DFT results

rev-vdW-DF2 run on cubic K2ScRuO6 (Fm-3m, #225), Ca substituting for Sc (CaSc), 1/4 substitution finished: density of states within about 0.4 eV of the Fermi level = 0.385 states/eV per atom
MS0 run on orthorhombic MgZr3N (Pmmm, #47) finished: density of states within about 0.4 eV of the Fermi level = 0.589 states/eV per atom
PBEsol run on Mg3IrZn8 (Cm), neutral Zn vacancy (site 2 of 4), 36-atom cell finished: density of states within about 0.4 eV of the Fermi level = 0.219 states/eV per atom
PBEsol run on AgAl (Fmm2) (remark: doubtful: it relaxed to a cell whose proportions differ from the given one's by over 8%) finished: density of states within about 0.4 eV of the Fermi level = 0.348 states/eV per atom
HSE06 run on rhombohedral Hf2NbMo3 (R-3m, #166), W substituting for Hf (WHf), 1/8 substitution finished: density of states within about 0.4 eV of the Fermi level = 0.400 states/eV per atom
PBEsol run on cubic V4GeSe8 (F-43m, #216), Ga substituting for Ge (Ga_Ge), 1/4 substitution finished: density of states within about 0.4 eV of the Fermi level = 0.493 states/eV per atom, spin polarisation near the Fermi level = -13.56 %, largest spin moment on one atom = 1.032 μB
rVV10 run on tetragonal Pd9CuIn2 (P4/mmm, #123), neutral Cu-on-Pd antisite (CuPd) (site 2 of 4), 24 atoms per supercell finished: density of states within about 0.4 eV of the Fermi level = 0.785 states/eV per atom
PBEsol run on triclinic Ti5Nb2C6N (P1, #1), neutral N-on-C antisite (NC) (site 4 of 6), 28 atoms per supercell finished: density of states within about 0.4 eV of the Fermi level = 0.302 states/eV per atom
PBEsol run on Mg3Sc4Cu (P4/mmm) finished: density of states within about 0.4 eV of the Fermi level = 1.080 states/eV per atom
PBEsol run on monoclinic Sr2LaRh (Cm, #8) (remark: doubtful: it relaxed to a cell whose proportions differ from the given one's by over 8%) finished: density of states within about 0.4 eV of the Fermi level = 0.834 states/eV per atom
r2SCAN run on rhombohedral ZrP (zirconium monophosphide) (R3m, #160) finished: density of states within about 0.4 eV of the Fermi level = 0.265 states/eV per atom
HISS run on hexagonal SrPdAu4 (P-6m2, #187), neutral vacant Au site (VAu) (6-fold site), 36 atoms per supercell (remark: doubtful) finished: density of states within about 0.4 eV of the Fermi level = 0.187 states/eV per atom
HSE06 run on tetragonal Sc5InAl2 (I4/mcm, #140) finished: density of states within about 0.4 eV of the Fermi level = 0.636 states/eV per atom
LDA run on cubic Sr3MgN (Pm-3m, #221) finished: density of states within about 0.4 eV of the Fermi level = 0.822 states/eV per atom
HISS+SOC run on hexagonal TaNb2VN4 (P-6m2, #187), Ti substituting for vanadium (Ti_V), 1/4 substitution finished: density of states within about 0.4 eV of the Fermi level = 0.190 states/eV per atom
LDA run on 2H-NbS2 (P63/mmc), Se substituting for Nb, 1 in 8 (remark: doubtful: the cells may differ in a second way, such as a distortion that only some of them made, so their differences needn't come from the stated change) finished: density of states within about 0.4 eV of the Fermi level = 0.566 states/eV per atom
PBEsol run on cubic PdAgZnIn (F-43m, #216), Al substituting for Zn (AlZn), 1/8 substitution finished: density of states within about 0.4 eV of the Fermi level = 0.294 states/eV per atom
r2SCAN run on tetragonal NiCu6Zn (P4/mmm, #123), neutral H interstitial (H_i), 32 atoms per supercell finished: density of states within about 0.4 eV of the Fermi level = 0.328 states/eV per atom
OFR2 run on cubic Nb3Te (Pm-3n, #223), Ga substituting for Nb (GaNb), 1/24 substitution finished: density of states within about 0.4 eV of the Fermi level = 0.590 states/eV per atom
PBEsol run on hexagonal Ru2B3 (P63/mmc, #194), Br substituting for B (BrB) (6-fold site), 1/24 substitution finished: density of states within about 0.4 eV of the Fermi level = 0.378 states/eV per atom
BEEF-vdW run on tetragonal Mo2Si (I4/mcm, #140), Cr substituting for Mo (CrMo), 1/16 substitution finished: density of states within about 0.4 eV of the Fermi level = 0.795 states/eV per atom
r²SCAN+SOC run on tetragonal Ba10Bi4O3 (I4/mmm, #139) finished: density of states within about 0.4 eV of the Fermi level = 0.482 states/eV per atom
HSE06 run on orthorhombic Ti6RhCu (Fmmm, #69) finished: density of states within about 0.4 eV of the Fermi level = 0.661 states/eV per atom
BLYP run on BaYCu2Ge2 (P-3m1) finished: density of states within about 0.4 eV of the Fermi level = 0.431 states/eV per atom